Task: estimate the PET-OMat-S (machine-learned potential) result for the (110) surface of FeCo2Pt5Ni2 (P2/m) (9.2 Å film).
Answer: surface energy 2.14 J/m2

Q: What does r2SCAN+D3(BJ) give for a neutral N vacancy in SnGe2N4 (Fd-3m) (28-atom cell, from the pure elements)?
A: The ΔEf is 2.35 eV.

Task: estimate the r2SCAN result for the (001) facet of CuMnBiSe3 (P2_1/m) (16.5 Å thick film) (remark: not the ground state).
Answer: magnetic moment 0.83 μB/atom

Task: estimate the PBEsol+DMFT result for Mn4Co3Ni (P4/mmm).
Answer: largest paramagnetic-state d-shell local moment at long times 3.460 μ_B and largest unscreened (instantaneous) d-shell local moment 3.635 μ_B